Simulation summary

non-crystalline InGaZnO4, Zn atom (bonded to 4 O; 2.04 Å from the defect) at an O vacancy holding one H (charge -1; as H on metal; the missing O was bonded to 2 Ga and 2 Zn; nearest metals Zn at 2.0 Å, Ga at 2.0 Å, Zn at 2.0 Å, Ga at 2.4 Å and Zn at 3.3 Å) by r2SCAN (remark: not checked against measurements; a learned potential made the glass; metals trap two of the electrons, and in HSE06 such forms are almost never as stable as charge +1; without the cell's charged background, about 0.2 eV higher per unit of positive charge; with the core hole its sign may differ) => initial-state Zn 1s binding-energy shift (relative to its element's mean in the defect-free film) -0.33 eV, initial-state Zn 1s binding-energy shift (relative to the same atom without the defect) -0.27 eV